Calculated properties

Q: What does GGA-PBEsol give for Na2Hf2O5 (C2/m)?
A: The theoretical band gap is 3.51 eV.

Task: estimate the GGA-PBEsol result for LaRh2NiB (P4/mmm).
Answer: electrical resistivity at 300 K 16.4 μΩ·cm

Task: estimate the GGA-PBEsol result for TaMnRu2 (P4/mmm).
Answer: mean atomic volume 14.3 Å^3/atom

Q: What does r²SCANh give for berndtite (SnS2) (P-3m1) (biaxially strained by +0.8% in the (10-10) plane)?
A: The theoretical min. direct gap is 2.829 eV.
Experiment gives unstrained SnS2 (CdI2 type (C6), P-3m1) a smallest direct gap of 2.88 eV (direct transition, optical absorption).